First-principles data

PBEsol predicts that monoclinic NaSbSe2 (space group C2/m) has a maximum zone-centre phonon frequency ω_max of the modelled cell of 191.1 cm⁻¹. MEAM (force field) predicts that hcp aluminium has a maximum zone-centre phonon frequency ω_max of the modelled cell of 304.7 cm⁻¹. MACE-MPA-0 (machine-learned potential) predicts that tetragonal HfZrTa2O8 (space group I-4) has a maximum zone-centre phonon frequency ω_max of the modelled cell of 644.1 cm⁻¹. bond-order (force field) predicts that Cd4TeSe3 (space group P-43m) has a maximum zone-centre phonon frequency ω_max of the modelled cell of 223.2 cm⁻¹ and an alloy formation enthalpy from the F-43m parent compounds CdSe and CdTe of 4.681 meV per atom. PET-MAD-S 1.6 (machine-learned potential) gives Li2AuF5 (space group Cmcm) a maximum zone-centre phonon frequency ω_max of the modelled cell of 647.0 cm⁻¹. PBE+D3(BJ) gives orthorhombic TiSnF8 (space group Cmmm) a maximum zone-centre phonon frequency ω_max of the modelled cell of 694.0 cm⁻¹, a shear modulus (VRH average) of 39.29 GPa, an aggregate Young's modulus Y (VRH) of 92.56 GPa and a Poisson's ratio νH in the Hill approximation of 0.178. SevenNet-l3i5 (machine-learned potential) predicts that trigonal CuNiSeS (space group P3m1) has a maximum zone-centre phonon frequency ω_max of the modelled cell of 333.2 cm⁻¹. r2SCAN predicts that MoWO6 (space group P4mm) has a maximum zone-centre phonon frequency ω_max of the modelled cell of 1032 cm⁻¹. PBE predicts that trigonal BaSr2HfTi2O9 (space group P-3m1) has a maximum zone-centre phonon frequency ω_max of the modelled cell of 804.6 cm⁻¹. PBE+D3(BJ)-ATM gives AlGaSb2 (space group P-4m2) a maximum zone-centre phonon frequency ω_max of the modelled cell of 327.0 cm⁻¹ and an alloy formation enthalpy from the F-43m parent compounds GaSb and AlSb of 3.500 meV per atom. PBEsol gives rhombohedral K4HgP2 (space group R-3m) a maximum zone-centre phonon frequency ω_max of the modelled cell of 328.5 cm⁻¹. PET-MAD-S 1.6+D3(BJ) (machine-learned potential) gives monoclinic ScInGaN3 (space group Cm) a maximum zone-centre phonon frequency ω_max of the modelled cell of 686.1 cm⁻¹. PBE+D4 predicts that AlGaP2 (space group P-4m2) has a maximum zone-centre phonon frequency ω_max of the modelled cell of 443.9 cm⁻¹ and an alloy formation enthalpy from the F-43m parent compounds GaP and AlP of 3.740 meV per atom. PBEsol predicts that cubic CaSn3Te4 (space group Pm-3m) has a maximum zone-centre phonon frequency ω_max of the modelled cell of 171.1 cm⁻¹. PET-MAD-S 1.6+D3(BJ) (machine-learned potential) gives cubic ordered Cd0.75Zn0.25S (space group P-43m) a maximum zone-centre phonon frequency ω_max of the modelled cell of 313.7 cm⁻¹. PBE predicts that tetragonal Mg8SnSi2Ge (space group I4/mmm) has a maximum zone-centre phonon frequency ω_max of the modelled cell of 314.6 cm⁻¹ and an alloy formation enthalpy from the P4/mmm parent compounds Mg4SiGe and Mg4SnSi of 2.254 meV per atom. PBE predicts that monoclinic Si2GeO6 (space group C2) has a maximum zone-centre phonon frequency ω_max of the modelled cell of 1091 cm⁻¹ and an alloy formation enthalpy from the P3221 parent compounds SiO2 and GeO2 of 11.64 meV per atom. LDA gives monoclinic ScInAl2N4 (space group Pm) a maximum zone-centre phonon frequency ω_max of the modelled cell of 717.5 cm⁻¹ and an alloy formation enthalpy from the Pmn21 parent compounds InAlN2 and ScAlN2 of 19.96 meV per atom. MACE-MPA-0 (machine-learned potential) predicts that orthorhombic HfTa3Se5O3 (space group Pmm2) has a maximum zone-centre phonon frequency ω_max of the modelled cell of 673.8 cm⁻¹. SevenNet-l3i5+D3(BJ) (machine-learned potential) predicts that CuAu-ordered Al0.5Ga0.5N has a maximum zone-centre phonon frequency ω_max of the modelled cell of 723.6 cm⁻¹ and an alloy formation enthalpy from the F-43m parent compounds GaN and AlN of -4.887 meV per atom. SevenNet-0 (machine-learned potential) predicts that monoclinic CsRbNa2H4O4 (space group Cm) has a maximum zone-centre phonon frequency ω_max of the modelled cell of 3758 cm⁻¹. EAM (force field) predicts that MoNiAl4 (space group I4/mmm) has a maximum zone-centre phonon frequency ω_max of the modelled cell of 301.2 cm⁻¹. r2SCAN predicts that YInN2 (space group P4/mmm) has a maximum zone-centre phonon frequency ω_max of the modelled cell of 481.2 cm⁻¹ and an alloy formation enthalpy from the Fm-3m parent compounds YN and InN of 39.44 meV per atom. PBE gives trigonal ScBN2 (space group P3m1) a maximum zone-centre phonon frequency ω_max of the modelled cell of 1153 cm⁻¹. CHGNet 0.3.0 (machine-learned potential) predicts that tetragonal CuAgGa2Se4 (space group I-4) has a maximum zone-centre phonon frequency ω_max of the modelled cell of 175.3 cm⁻¹ and an alloy formation enthalpy from the I-42d parent compounds AgGaSe2 and CuGaSe2 of 0.853 meV per atom. PBEsol predicts that spinel Y2CdSe4 has a maximum zone-centre phonon frequency ω_max of the modelled cell of 234.9 cm⁻¹. PET-OMAD-S (machine-learned potential) predicts that La2Ru6SiGe3 (space group P-6m2) has a maximum zone-centre phonon frequency ω_max of the modelled cell of 403.4 cm⁻¹ and an alloy formation enthalpy from the P6/mmm parent compounds LaRu3Ge2 and LaRu3Si2 of 1.921 meV per atom. MACE-MPA-0 (machine-learned potential) predicts that tetragonal HfZrNb2O8 (space group I-42m) has a maximum zone-centre phonon frequency ω_max of the modelled cell of 675.0 cm⁻¹ and an alloy formation enthalpy from the P-4m2 parent compounds ZrNbO4 and HfNbO4 of 0.986 meV per atom. PET-OMat-S (machine-learned potential) gives monoclinic BaLaBiCl8 (space group C2) a maximum zone-centre phonon frequency ω_max of the modelled cell of 239.9 cm⁻¹. PBEsol gives Tl3InS4 (space group I422) a maximum zone-centre phonon frequency ω_max of the modelled cell of 295.2 cm⁻¹. PBE gives cubic SiC7 (space group P-43m) a maximum zone-centre phonon frequency ω_max of the modelled cell of 1215 cm⁻¹ and a mixing energy relative to Si and C in the Fd-3m structure of 415.8 meV per atom. PBE gives cubic Pb2TiSnO6 (space group Fm-3m) a maximum zone-centre phonon frequency ω_max of the modelled cell of 768.1 cm⁻¹, a shear modulus (VRH average) of 41.25 GPa, an aggregate Young's modulus Y (VRH) of 113.9 GPa, a stiffness matrix element C11 of 262.5 GPa, a stiffness matrix element C12 of 106.9 GPa and a stiffness matrix element C44 of 26.20 GPa.